Relaxed structures from a DFT study of the etch step (*Si)(*SiH)2Si• + NF3(g) → (*Si)(*SiH)2SiF + NF2(g) (the dangling bond taking F from NF3) on Si(110), with one H on each top Si atom

They can include metastable forms, forms that only their symmetry keeps from distorting, and reference structures, such as a clean host or a free molecule. Many lattices were held, and may come from another functional. Learned potentials proposed many of the starting structures, and made any amorphous part.

A slab (3 F, 23 H, 1 N and 60 Si atoms, net moment 1 μB), relaxed in r2SCAN+rVV10 with the first 24 atoms held:
87
Lattice="11.531 0 0 0 10.8715 0 0 0 27.5" pbc="T T F"
H 0 0.874 6
H 3.844 0.874 6
H 7.687 0.874 6
H 1.922 3.203 6
H 5.766 3.203 6
H 9.609 3.203 6
H 0 6.309 6
H 3.844 6.309 6
H 7.687 6.309 6
H 1.922 8.639 6
H 5.766 8.639 6
H 9.609 8.639 6
Si 0 0 7.214
Si 3.844 0 7.214
Si 7.687 0 7.214
Si 1.922 4.077 7.214
Si 5.766 4.077 7.214
Si 9.609 4.077 7.214
Si 0 5.436 7.214
Si 3.844 5.436 7.214
Si 7.687 5.436 7.214
Si 1.922 9.513 7.214
Si 5.766 9.513 7.214
Si 9.609 9.513 7.214
Si 0 1.363 9.124
Si 3.845 1.362 9.122
Si 7.686 1.361 9.124
Si 1.922 2.72 9.127
Si 5.766 2.719 9.121
Si 9.608 2.719 9.127
Si 0 6.796 9.125
Si 3.844 6.796 9.128
Si 7.687 6.796 9.128
Si 1.922 8.153 9.126
Si 5.765 8.154 9.128
Si 9.609 8.154 9.126
Si 0 0.005 11.04
Si 3.845 0.001 11.036
Si 7.686 0.002 11.042
Si 1.922 4.083 11.043
Si 5.766 4.079 11.038
Si 9.608 4.082 11.043
Si -0.001 5.439 11.043
Si 7.685 5.439 11.049
Si 1.921 9.518 11.039
Si 5.766 9.512 11.048
Si 9.61 9.519 11.039
Si 3.846 5.439 11.05
Si 0 1.364 12.959
Si 3.843 1.361 12.95
Si 7.688 1.362 12.959
Si 1.922 2.721 12.958
Si 5.765 2.716 12.959
Si 9.608 2.721 12.959
Si 0 6.804 12.957
Si 3.841 6.802 12.967
Si 7.69 6.802 12.966
Si 1.92 8.163 12.958
Si 5.766 8.157 12.975
Si 9.611 8.163 12.958
Si 5.765 4.125 14.813
Si 3.841 0.003 14.86
Si 7.688 0.001 14.872
Si 1.918 4.085 14.869
Si 9.614 4.088 14.868
Si 0.001 5.433 14.862
Si 3.838 5.427 14.881
Si 7.692 5.426 14.879
Si 1.922 9.53 14.866
Si 5.764 9.535 14.879
Si 9.608 9.53 14.868
Si 0 10.869 14.868
H 0 0.872 16.081
H 3.828 0.894 16.057
H 7.696 0.882 16.079
H 1.906 3.213 16.083
H 9.63 3.213 16.079
H 0.001 6.303 16.078
H 3.846 6.296 16.095
H 7.685 6.3 16.09
H 1.924 8.658 16.08
H 5.76 8.669 16.097
H 9.608 8.657 16.081
F 5.646 2.203 17.987
F 5.669 0.063 18.158
F 3.952 1.174 18.809
N 5.332 1.195 18.884

A slab (3 F, 23 H, 1 N and 60 Si atoms, net moment 1 μB), relaxed in r2SCAN+rVV10 with the first 24 atoms held:
87
Lattice="11.531 0 0 0 10.8715 0 0 0 27.5" pbc="T T F"
H 0 0.874 6
H 3.844 0.874 6
H 7.687 0.874 6
H 1.922 3.203 6
H 5.766 3.203 6
H 9.609 3.203 6
H 0 6.309 6
H 3.844 6.309 6
H 7.687 6.309 6
H 1.922 8.639 6
H 5.766 8.639 6
H 9.609 8.639 6
Si 0 0 7.214
Si 3.844 0 7.214
Si 7.687 0 7.214
Si 1.922 4.077 7.214
Si 5.766 4.077 7.214
Si 9.609 4.077 7.214
Si 0 5.436 7.214
Si 3.844 5.436 7.214
Si 7.687 5.436 7.214
Si 1.922 9.513 7.214
Si 5.766 9.513 7.214
Si 9.609 9.513 7.214
Si 0.001 1.36 9.126
Si 3.844 1.36 9.125
Si 7.688 1.36 9.126
Si 1.922 2.718 9.127
Si 5.766 2.718 9.123
Si 9.609 2.717 9.126
Si 0 6.795 9.125
Si 3.844 6.796 9.126
Si 7.688 6.797 9.125
Si 1.922 8.153 9.126
Si 5.766 8.154 9.127
Si 9.61 8.153 9.126
Si 0.002 -0.001 11.042
Si 3.844 -0.001 11.04
Si 1.923 4.078 11.044
Si 5.766 4.083 11.038
Si 9.61 4.079 11.043
Si 0.001 5.435 11.042
Si 3.845 5.438 11.044
Si 7.688 5.438 11.042
Si 1.923 9.512 11.042
Si 5.766 9.513 11.047
Si 9.611 9.512 11.042
Si 7.689 10.87 11.042
Si 5.767 2.712 12.949
Si 0.002 1.36 12.96
Si 3.843 1.356 12.958
Si 7.691 1.356 12.959
Si 1.925 2.717 12.961
Si 9.611 2.717 12.958
Si 0.002 6.793 12.959
Si 3.85 6.797 12.963
Si 7.684 6.798 12.959
Si 1.924 8.152 12.96
Si 5.767 8.164 12.975
Si 9.611 8.152 12.959
Si 5.77 4.093 14.848
Si 3.84 0 14.873
Si 7.695 -0.001 14.875
Si 1.922 4.079 14.874
Si 9.615 4.08 14.87
Si 0.003 5.424 14.867
Si 3.84 5.427 14.877
Si 7.698 5.428 14.871
Si 1.926 9.521 14.867
Si 5.767 9.537 14.887
Si 9.609 9.52 14.867
Si 0.002 10.859 14.866
H 0 0.858 16.08
H 3.815 0.888 16.071
H 7.72 0.886 16.075
H 1.919 3.207 16.088
H 9.618 3.204 16.08
H 0.002 6.295 16.081
H 3.849 6.295 16.093
H 7.69 6.3 16.085
H 1.925 8.649 16.08
H 9.61 8.649 16.081
H 5.766 8.66 16.098
F 5.775 3.133 16.159
F 5.772 0.344 18.134
F 4.515 1.996 18.603
N 5.797 1.575 18.717

A slab (3 F, 23 H, 1 N and 60 Si atoms, net moment 1 μB), relaxed in r2SCAN+rVV10 with the first 24 atoms held:
87
Lattice="11.531 0 0 0 10.8715 0 0 0 27.5" pbc="T T F"
H 0 0.874 6
H 3.844 0.874 6
H 7.687 0.874 6
H 1.922 3.203 6
H 5.766 3.203 6
H 9.609 3.203 6
H 0 6.309 6
H 3.844 6.309 6
H 7.687 6.309 6
H 1.922 8.639 6
H 5.766 8.639 6
H 9.609 8.639 6
Si 0 0 7.214
Si 3.844 0 7.214
Si 7.687 0 7.214
Si 1.922 4.077 7.214
Si 5.766 4.077 7.214
Si 9.609 4.077 7.214
Si 0 5.436 7.214
Si 3.844 5.436 7.214
Si 7.687 5.436 7.214
Si 1.922 9.513 7.214
Si 5.766 9.513 7.214
Si 9.609 9.513 7.214
Si 0 1.362 9.124
Si 3.844 1.36 9.125
Si 7.688 1.36 9.125
Si 1.922 2.718 9.127
Si 5.766 2.717 9.121
Si 9.609 2.718 9.127
Si 0 6.796 9.125
Si 3.844 6.796 9.126
Si 7.687 6.795 9.127
Si 1.922 8.153 9.126
Si 5.766 8.153 9.127
Si 9.609 8.153 9.126
Si 0 0.004 11.041
Si 3.845 0.001 11.042
Si 7.687 0.001 11.043
Si 1.921 4.078 11.044
Si 5.766 4.077 11.037
Si 9.61 4.079 11.043
Si 0 5.437 11.043
Si 3.844 5.435 11.044
Si 7.687 5.435 11.045
Si 1.921 9.518 11.04
Si 5.766 9.513 11.045
Si 9.61 9.517 11.04
Si 0 1.361 12.961
Si 3.843 1.359 12.962
Si 7.688 1.359 12.961
Si 1.922 2.719 12.961
Si 5.766 2.714 12.96
Si 9.609 2.719 12.961
Si 0.001 6.801 12.959
Si 3.84 6.801 12.956
Si 7.692 6.801 12.958
Si 1.92 8.161 12.957
Si 5.766 8.152 12.966
Si 9.612 8.161 12.958
Si 5.765 4.132 14.809
Si 1.918 4.087 14.87
Si 9.613 4.086 14.87
Si 0 5.433 14.866
Si 3.836 5.432 14.87
Si 7.695 5.43 14.872
Si 1.922 9.524 14.87
Si 5.766 9.522 14.873
Si 9.61 9.525 14.87
Si 0.001 10.865 14.871
Si 3.845 10.865 14.871
Si 7.687 10.865 14.871
H 0.001 0.867 16.083
H 3.847 0.87 16.082
H 7.683 0.87 16.082
H 1.915 3.219 16.086
H 9.617 3.217 16.085
H 0.001 6.303 16.082
H 3.835 6.315 16.075
H 7.695 6.31 16.08
H 1.922 8.648 16.081
H 9.61 8.649 16.082
H 5.767 8.651 16.088
N 5.745 5.378 18.035
F 6.758 4.657 18.641
F 4.619 4.819 18.614
F 5.829 6.59 18.7

A slab (3 F, 23 H, 1 N and 60 Si atoms, net moment 1 μB), relaxed in r2SCAN+rVV10 with the first 24 atoms held:
87
Lattice="11.531 0 0 0 10.8715 0 0 0 27.5" pbc="T T F"
H 0 0.874 6
H 3.844 0.874 6
H 7.687 0.874 6
H 1.922 3.203 6
H 5.766 3.203 6
H 9.609 3.203 6
H 0 6.309 6
H 3.844 6.309 6
H 7.687 6.309 6
H 1.922 8.639 6
H 5.766 8.639 6
H 9.609 8.639 6
Si 0 0 7.214
Si 3.844 0 7.214
Si 7.687 0 7.214
Si 1.922 4.077 7.214
Si 5.766 4.077 7.214
Si 9.609 4.077 7.214
Si 0 5.436 7.214
Si 3.844 5.436 7.214
Si 7.687 5.436 7.214
Si 1.922 9.513 7.214
Si 5.766 9.513 7.214
Si 9.609 9.513 7.214
Si 0 1.362 9.124
Si 3.844 1.36 9.125
Si 7.687 1.36 9.125
Si 1.922 2.718 9.127
Si 5.766 2.717 9.12
Si 9.609 2.719 9.126
Si 0 6.796 9.125
Si 3.844 6.795 9.128
Si 7.687 6.795 9.128
Si 1.922 8.153 9.126
Si 5.765 8.153 9.127
Si 9.609 8.153 9.126
Si 0 0.004 11.041
Si 3.845 0 11.042
Si 7.687 0 11.041
Si 1.922 4.079 11.044
Si 5.766 4.076 11.037
Si 9.61 4.079 11.043
Si 0.001 5.437 11.043
Si 3.845 5.435 11.048
Si 7.686 5.435 11.048
Si 1.921 9.518 11.039
Si 5.766 9.511 11.046
Si 9.611 9.517 11.04
Si 0 1.362 12.96
Si 3.842 1.359 12.961
Si 7.69 1.359 12.958
Si 1.922 2.72 12.961
Si 5.766 2.712 12.956
Si 9.61 2.72 12.96
Si 0.001 6.801 12.958
Si 3.84 6.801 12.963
Si 7.692 6.798 12.964
Si 1.92 8.162 12.958
Si 5.767 8.152 12.968
Si 9.612 8.159 12.958
Si 5.764 4.128 14.801
Si 1.918 4.087 14.87
Si 9.614 4.085 14.87
Si 0 5.433 14.865
Si 3.839 5.428 14.876
Si 7.692 5.426 14.878
Si 1.921 9.526 14.87
Si 5.766 9.525 14.872
Si 9.611 9.523 14.869
Si 0 10.867 14.87
Si 3.844 10.867 14.871
Si 7.689 10.864 14.866
H 3.847 0.872 16.083
H 7.691 0.868 16.077
H 11.528 0.868 16.083
H 1.912 3.216 16.085
H 9.629 3.21 16.081
H 3.854 6.296 16.091
H 7.679 6.298 16.09
H 11.529 6.303 16.081
H 1.92 8.65 16.081
H 5.768 8.658 16.089
H 9.609 8.653 16.084
N 7.207 3.055 17.847
F 5.983 2.529 18.218
F 7.162 4.309 18.433
F 8.069 2.38 18.695

A slab (3 F, 23 H, 1 N and 60 Si atoms, net moment 1 μB), relaxed in r2SCAN+rVV10 with the first 24 atoms held:
87
Lattice="11.531 0 0 0 10.8715 0 0 0 27.5" pbc="T T F"
H 0 0.874 6
H 3.844 0.874 6
H 7.687 0.874 6
H 1.922 3.203 6
H 5.766 3.203 6
H 9.609 3.203 6
H 0 6.309 6
H 3.844 6.309 6
H 7.687 6.309 6
H 1.922 8.639 6
H 5.766 8.639 6
H 9.609 8.639 6
Si 0 0 7.214
Si 3.844 0 7.214
Si 7.687 0 7.214
Si 1.922 4.077 7.214
Si 5.766 4.077 7.214
Si 9.609 4.077 7.214
Si 0 5.436 7.214
Si 3.844 5.436 7.214
Si 7.687 5.436 7.214
Si 1.922 9.513 7.214
Si 5.766 9.513 7.214
Si 9.609 9.513 7.214
Si 0.001 1.362 9.124
Si 3.845 1.361 9.125
Si 7.687 1.36 9.125
Si 1.923 2.719 9.126
Si 5.766 2.718 9.121
Si 9.609 2.718 9.126
Si 0 6.796 9.125
Si 3.844 6.794 9.128
Si 7.687 6.794 9.128
Si 1.922 8.153 9.126
Si 5.765 8.153 9.127
Si 9.609 8.152 9.126
Si 0 0.004 11.041
Si 3.845 0 11.041
Si 7.687 0 11.041
Si 1.921 4.079 11.043
Si 5.765 4.075 11.039
Si 9.609 4.079 11.043
Si 0 5.437 11.043
Si 3.844 5.435 11.049
Si 7.686 5.434 11.048
Si 1.921 9.517 11.039
Si 5.766 9.511 11.046
Si 9.611 9.517 11.039
Si 0 1.361 12.961
Si 3.842 1.358 12.96
Si 7.69 1.358 12.959
Si 1.922 2.719 12.961
Si 5.766 2.71 12.959
Si 9.609 2.719 12.959
Si 0 6.801 12.958
Si 3.84 6.799 12.964
Si 7.692 6.799 12.962
Si 1.92 8.161 12.957
Si 5.766 8.151 12.967
Si 9.612 8.16 12.957
Si 5.766 4.125 14.807
Si 1.918 4.086 14.87
Si 9.613 4.085 14.869
Si 0 5.431 14.865
Si 3.84 5.426 14.876
Si 7.692 5.427 14.875
Si 1.921 9.524 14.869
Si 5.765 9.524 14.871
Si 9.609 9.524 14.869
Si 0 10.866 14.87
Si 3.843 10.865 14.869
Si 7.687 10.866 14.869
H 0 0.868 16.083
H 3.845 0.871 16.079
H 7.685 0.874 16.077
H 1.911 3.216 16.085
H 9.62 3.214 16.082
H 3.853 6.295 16.091
H 7.68 6.299 16.087
H 11.529 6.302 16.08
H 1.921 8.648 16.08
H 9.61 8.649 16.081
H 5.766 8.656 16.088
F 6.056 3.449 20.842
F 7.688 4.551 21.69
F 7.674 2.409 21.791
N 6.84 3.497 21.981

A slab (3 F, 23 H, 1 N and 60 Si atoms, net moment 1 μB), relaxed in r2SCAN+rVV10 with the first 24 atoms held:
87
Lattice="11.531 0 0 0 10.8715 0 0 0 27.5" pbc="T T F"
H 0 0.874 6
H 3.844 0.874 6
H 7.687 0.874 6
H 1.922 3.203 6
H 5.766 3.203 6
H 9.609 3.203 6
H 0 6.309 6
H 3.844 6.309 6
H 7.687 6.309 6
H 1.922 8.639 6
H 5.766 8.639 6
H 9.609 8.639 6
Si 0 0 7.214
Si 3.844 0 7.214
Si 7.687 0 7.214
Si 1.922 4.077 7.214
Si 5.766 4.077 7.214
Si 9.609 4.077 7.214
Si 0 5.436 7.214
Si 3.844 5.436 7.214
Si 7.687 5.436 7.214
Si 1.922 9.513 7.214
Si 5.766 9.513 7.214
Si 9.609 9.513 7.214
Si 0 1.362 9.124
Si 3.844 1.361 9.124
Si 7.688 1.361 9.124
Si 1.922 2.719 9.126
Si 5.766 2.717 9.122
Si 9.609 2.718 9.127
Si 0 6.795 9.125
Si 3.844 6.794 9.128
Si 7.687 6.794 9.128
Si 1.922 8.153 9.126
Si 5.766 8.152 9.125
Si 9.609 8.153 9.126
Si 0 0.003 11.042
Si 3.844 -0.001 11.039
Si 7.687 0 11.04
Si 1.921 4.078 11.044
Si 5.765 4.076 11.04
Si 9.609 4.078 11.044
Si 0 5.437 11.043
Si 3.844 5.434 11.048
Si 7.686 5.435 11.048
Si 1.921 9.516 11.04
Si 5.766 9.512 11.042
Si 9.61 9.516 11.04
Si 0 1.36 12.962
Si 3.842 1.357 12.957
Si 7.689 1.356 12.959
Si 1.922 2.718 12.96
Si 5.766 2.71 12.961
Si 9.609 2.718 12.961
Si 0 6.8 12.959
Si 3.841 6.8 12.962
Si 7.69 6.8 12.963
Si 1.92 8.159 12.958
Si 5.766 8.155 12.963
Si 9.612 8.16 12.959
Si 5.765 4.122 14.813
Si 1.919 4.085 14.87
Si 9.612 4.085 14.87
Si 0 5.43 14.866
Si 3.84 5.427 14.876
Si 7.69 5.426 14.876
Si 1.921 9.522 14.87
Si 5.765 9.524 14.87
Si 9.61 9.523 14.871
Si 0 10.864 14.871
Si 3.841 10.865 14.867
Si 7.688 10.864 14.87
H 0.003 0.865 16.085
H 3.834 0.882 16.069
H 7.692 0.879 16.074
H 1.915 3.216 16.085
H 9.617 3.215 16.085
H 0 6.301 16.081
H 3.852 6.297 16.089
H 7.679 6.297 16.09
H 1.923 8.648 16.082
H 5.764 8.635 16.071
H 9.609 8.649 16.084
N 5.727 10.761 18.032
F 6.774 10.1 18.649
F 4.628 10.154 18.616
F 5.747 1.112 18.674
